Calculated properties

Formula	System	Functional	Q_Bader(Pb), q = +2 [e]	Q_Bader(Pb), q = +1 [e]	Q_Bader(Pb), q = 0 [e]
CdTe	Pb(Cd) center	r2SCAN+rVV10	0.69	0.70	0.71